Formula & Symmetry & Method & Result \\
\hline
LaRhNiZn intermetallic & #160 & DFT-LDA & density of electronic states g(E) within roughly 0.2 eV on either side of the Fermi level 0.568 states/eV per atom; average v$_F$ 4.334 10⁵ m/s \\
CaMg$_2$As$_2$ (calcium magnesium arsenide) & #164 & PET-MAD-S 1.6 (machine-learned potential) & Tr(κ$_L$)/3 at room temperature 6.793 W/m-K; phonon thermal conductivity κ$_{ph}$ in the plane normal to c at room temperature 7.450 W/m-K; c-axis phonon thermal conductivity κ$_{ph}$ at room temperature 5.480 W/m-K; average lattice thermal conductivity of the isotopically pure crystal at room temperature 6.889 W/m-K \\